Computed values

[r2SCAN meta-GGA] cubic ordered ScIn0.5Al0.5 (Fm-3m): density = 4.62 g cm⁻³, signed distance to the hull of all other phases (positive above) = 54 meV atom⁻¹, cohesive energy = 3.97 eV/atom, electronic DOS g(E_F) = 0.46 per eV per atom
[r2SCAN+rVV10] hexagonal ThIrC6 (P6/mmm): ΔH_f = -0.18 eV/atom